DFT results

We ran LDA on Bi substituting for Ta in Ta3CN2 in R32 (1 in 12) and found that its mean density of states in a window of roughly ±0.4 eV centred on E<sub>F</sub> is 0.309 states/eV per atom. When P replacing Se in rock-salt YSe in Fm-3m, #225 (dopant: P, 12.5%) is calculated with r2SCAN, the mean density of states in a window of roughly ±0.4 eV centred on E<sub>F</sub> is 0.399 states/eV per atom. We ran r2SCAN on Ta<sub>2</sub>CaPbO<sub>6</sub> in I-42m, #121 and found that its mean density of states in a window of roughly ±0.4 eV centred on E<sub>F</sub> is 0.339 states/eV per atom. When Ge replacing Si (10-fold site) in NiCoSi<sub>4</sub> in R-3m, #166 (1-in-16 replacement) is calculated with PBEsol, the mean density of states in a window of roughly ±0.4 eV centred on E<sub>F</sub> is 0.200 states/eV per atom. When N replacing C (next to 3 Si) in NbSiC<sub>2</sub> in P3m1, #156 (1-in-16 replacement) is calculated with PBE, the mean density of states in a window of roughly ±0.4 eV centred on E<sub>F</sub> is 0.317 states/eV per atom. We ran LDA on the neutral Al vacancy (next to 8 Al, 1 Nb and 3 Ti) in Al<sub>6</sub>NbTi in C2/m, #12 (24-atom supercell) and found that its mean density of states in a window of roughly ±0.4 eV centred on E<sub>F</sub> is 0.501 states/eV per atom. When a neutral Si antisite on the Ge site (next to 4 Si) in SnSi<sub>2</sub>Ge<sub>3</sub> in P3m1, #156 (24-atom supercell) is calculated with r2SCAN, the mean density of states in a window of roughly ±0.4 eV centred on E<sub>F</sub> is 0.058 states/eV per atom. When In replacing Li in Sn<sub>2</sub>AuLi in P-3m1, #164 (1-in-9 replacement) is calculated with LAK, the mean density of states in a window of roughly ±0.4 eV centred on E<sub>F</sub> is 0.307 states/eV per atom.